First-principles data

Q: What does r2SCAN+rVV10 give for C28H26Mn2N4O10 in P-1?
A: The effective mass of electrons is 4.20 m0.

Task: estimate the r²SCAN result for La2CoRhGe4 in Amm2, no. 38.
Answer: V/N 20.0 Å^3/atom

Task: estimate the r2SCAN+rVV10 result for Pb2SiSe4 in P21/c.
Answer: bulk-to-shear modulus ratio 1.78, longitudinal wave velocity 2.38 km/s, transverse sound velocity 1.35 km/s, Debye sound velocity vD 1.50 km/s, Debye temperature θD 147 K and minimum phonon thermal conductivity 0.30 W/mK

Q: What does r²SCAN give for Ca2MgAg3Sn4 in P-4m2, no. 115?
A: The bulk modulus K is 58 GPa.

Q: What does HSE give for KH2At in P2_1/m, no. 11?
A: The calculated band gap is 4.53 eV.

Task: estimate the r²SCAN result for Ba4Mg3 in I4/mmm.
Answer: mean Ba Bader volume 46.0 Å3 and mean Mg Bader volume 46.5 Å3

Q: What does r²SCAN give for NbZnGa in Amm2, no. 38?
A: The Im ε_inter at ħω = 0.5 eV is 52, the Im ε_inter at ħω = 0.75 eV is 42, the Im ε_inter at ħω = 1 eV is 39, the Im ε_inter at ħω = 1.25 eV is 30, the Im ε_inter at ħω = 1.5 eV is 26 and the Im ε_inter at ħω = 2 eV is 24.

Task: estimate the r2SCAN+rVV10 result for La3AuSnSe7 in P6_3, no. 173.
Answer: electron occupation of the 5d subshell per lanthanum atom 1.8, electron occupation of the 4f subshell per lanthanum atom 0.2, occupied La 4f band center relative to the valence band maximum -1.30 eV, electron occupation of the 5d subshell per gold atom 9.5, occupied Au 5d band center relative to the valence band maximum -3.47 eV and electron occupation of the 5s subshell per tin atom 1.2